Simulation summary

formula, symmetry, case, method, density of states within about 0.4 eV of the Fermi energy [states/eV per atom]
HfVSe3Te, Pm, no spin, MVS, 0.702
Au8Bi2Sb, "C2/m, no. 12", -, PBEsol, 0.373
SbAl4BAs6, "P3m1, no. 156", -, r2SCAN+D3(BJ), 0.315
Sc3UCo6Ge2, "P3m1, no. 156", +3% biaxial strain in the (0001) plane, SCAN+rVV10, 0.880